DFT results

Y5Os2O12 (C2/m, #12) / DFT (r2SCAN) / theoretical electronic band gap: 0.54 eV
Mg2FeIr5B2 (P4/mbm), (110) surface / RPBE / RPBE ΔE_ads(*S): -1.77 eV
CuGa3As2Se2 (P-4m2, #115) / hybrid DFT (HSE06) / theoretical electronic band gap: 1.04 eV
ordered Cd0.2Zn0.8Te0.2Se0.8(100) (Imm2, #44) / DFT (r2SCAN) / ionization potential: 5.81 eV
Ta4BTe8 (Pbam, #55), interstitial carbon atom (C(i)) / r2SCAN+rVV10 / ΔV on adding one C atom: 28.1 Å^3 / difference in total cell magnetic moment (with minus without one interstitial C atom): 0.00 μB
Zn4Se3S (I-42m), (102) surface / DFT (r2SCAN) / ionization potential: 6.04 eV
BiInTe (P21/m, #11) / r2SCAN+rVV10 / shear modulus μ: 15 GPa / E-modulus: 38 GPa
TlCu2O2 (Imma) / DFT (r2SCAN) / density: 8.04 g cm⁻³ / decomposition energy (negative if stable): -11 meV/atom / cohesion energy: 3.78 eV per atom